{"compound": "BN", "space_group": "No. 187", "system": "two-dimensional (2D) nanosheet, 1L nanosheet", "method": "HSE06 hybrid DFT", "CBM depth below vacuum [eV]": 0.95, "experiment": "BN (cubic, F-43m): electron affinity = -0.3 eV"}
{"compound": "HfO2 (hafnium oxide)", "space_group": "No. 137", "system": "(100) face, 8.9 Å slab", "method": "DFT (PBEsol)", "CBM depth below vacuum [eV]": 1.88, "experiment": "HfO2 (phase not stated): electron affinity = 2.5 eV"}
{"compound": "TiSiO4 (100)", "space_group": "No. 31", "system": "7.1 Å slab", "method": "DFT (PBE)", "CBM depth below vacuum [eV]": 4.35}
{"compound": "BiSbTe3", "space_group": "No. 166", "system": "two-dimensional (2D) nanosheet, 1L nanosheet", "method": "r²SCAN+D4", "remark": "doubtful", "CBM depth below vacuum [eV]": 4.25}
{"compound": "PbC2O4", "space_group": "P-1", "system": "sheet, 2 layers", "method": "DFT-LDA", "CBM depth below vacuum [eV]": 3.33}
{"compound": "theta-Al2O3 (100)", "system": "11.6 Å slab", "method": "DFT (PBE)", "CBM depth below vacuum [eV]": 2.65, "experiment": "Al2O3 (phase not stated): electron affinity = 1.35 eV"}
{"compound": "zinc blende HgTe (110)", "system": "13.8 Å slab", "method": "r2SCAN meta-GGA", "CBM depth below vacuum [eV]": 4.49, "experiment": "HgTe (F-43m): electron affinity = 5.5 eV"}
{"compound": "SnO2 (tin oxide)", "space_group": "No. 154", "system": "(0001) face, 10.6 Å slab", "method": "DFT (PBE)", "CBM depth below vacuum [eV]": 5.67, "experiment": "SnO2 (P42/mnm): electron affinity = 4.9 eV"}